Simulation summary

1. Ag2CoPdF6 (P-1): r2SCAN+U B/G 3.51, longitudinal sound velocity v_L 3.50 km s⁻¹, transverse wave speed c_T 1.59 km s⁻¹, average elastic wave velocity v_m 1.79 km s⁻¹, θ_Debye 226 K, lower limit of lattice thermal conductivity 0.66 W/m·K
2. AgCuHgGeTe₄ (I4̄): r2SCAN+rVV10 B/G 2.90, longitudinal sound velocity v_L 3.33 km s⁻¹, transverse wave speed c_T 1.62 km s⁻¹, average elastic wave velocity v_m 1.82 km s⁻¹, θ_Debye 175 K, lower limit of lattice thermal conductivity 0.38 W/m·K
3. Sr₄MgGa₂ (R3̄m): r²SCAN magnetic moment per atom 0.04 μB per atom
4. dichromium pentoxide (Pmmn): r²SCAN ⟨μ_spin(Cr)⟩ including induced moments 0.75 μ_B
5. Rb₃Tl₂Br₉ (P3̄m1): r2SCAN+rVV10 shifted to the HSE06 gap calculated offset of the absorption onset above the band gap 0.31 eV, photon energy at which the direct absorption coefficient reaches 10 μm⁻¹ 2.68 eV, optical absorption coefficient for vertical transitions at a wavelength of 589 nm 9.0 per μm, theoretical maximum power conversion efficiency of a 0.5 μm thick solar cell from direct absorption 22.1 %
6. LaPd₂SnAs (P4/nmm), Mössbauer hyperfine parameters of 119Sn: r²SCAN Sn IS vs. CaSnO₃ or SnO₂ 1.73 mm/s, quadrupole splitting ΔE_Q of Sn -0.14 mm/s, principal EFG component V_zz at the Sn site 1.71 ×10²¹ V/m², EFG asymmetry parameter η at the Sn site 0.00
7. Mg₂Sn₅ (Pmmn): r²SCAN Sn 5s partial density of states at the Fermi level per eV per Sn atom 0.078, Sn 5p partial density of states at the Fermi level per eV per Sn atom 0.43
8. K₃Cu₃P₂ (R3̄m): r²SCAN electron DOS effective mass 1.2 m_e, effective density of states at the conduction band edge at 300 K 3.2e+19 cm^-3, energy distance from the lowest conduction band to the next 1.20 eV, hole effective mass 1.3 m_e, hole density-of-states effective mass 2.5 m_e, effective density of states in the valence band at 300 K 9.9e+19 cm^-3
9. Y₆C₃Se₂ (C2/m): r²SCAN 4d-projected electron count per Y site in the occupied bands 1.9, 2p-projected electron count per C site in the occupied bands 3.4, centroid of the occupied C 2p PDOS (E_F = 0) -1.96 eV, 4p-projected electron count per Se site in the occupied bands 4.7, centroid of the occupied Se 4p PDOS (E_F = 0) -4.32 eV
10. Ca₈MgZn₂ (C2/m): r²SCAN volume 34.7 Å3/atom
11. Hf₄AuC₂ (Cmcm): r²SCAN CIE L* 70, CIELAB red-green coordinate a* 7, b* coordinate in CIELAB colour space 3, C*_ab 8
12. CaSc₂Se₄ (P2/m): r2SCAN + spin-orbit coupling energy separation of the spin-split valence bands 0.00 meV, α (VB spin splitting) 0.00 eV Å, CB spin splitting 0.00 meV, conduction-band spin-splitting coefficient α 0.00 eV Å